Task: estimate the HSE06 result for Mg_i in 3C-silicon carbide (in the lowest-energy configuration along its migration path) (remark: not checked against measurements).
Answer: triply degenerate eigenvalue of the elastic dipole tensor (q = +2, EF = Ev, > 0 for dilatation of the crystal) 18.8 eV

Task: estimate the r²SCAN result for Ti_Ga in zinc-blende gallium arsenide (ground-state configuration in each charge state).
Answer: triply degenerate eigenvalue of the elastic dipole tensor (q = -1, EF = Ev, > 0 for dilatation of the crystal) 3.2 eV